Calculated properties

r2SCAN+U run on monoclinic Cr1 Fe3 Li3 O8 (space group C2/m) finished: local magnetic moment on Cr = -1.75 μB
r2SCAN+U run on tetragonal Cs1 F8 Np1 Rb2 (space group I-4m2) finished: local magnetic moment on Np = 1.80 μB
r²SCAN run on monoclinic Cu3 Ni2 Pd4 (space group C2/m) finished: local magnetic moment on Ni = 0.91 μB
r2SCAN+U+rVV10 run on monoclinic Cl6 Fr1 Mo1 (space group C2/c) finished: local magnetic moment on Mo = 0.77 μB
r2SCAN+U run on Cd2UF8 (space group I-42m) finished: local magnetic moment on U = 1.65 μB
r²SCAN run on monoclinic Eu2 La1 O6 Ta1 (space group C2/m) finished: local magnetic moment on Eu = 6.70 μB
r2SCAN+rVV10 run on rhombohedral Ce3 Cr1 Rb4 S8 (space group R-3m) finished: local magnetic moment on Ce = 0.92 μB, local magnetic moment on Cr = 3.16 μB
r2SCAN+rVV10 run on GdYBr6 (space group C2) finished: local magnetic moment on Gd = 6.97 μB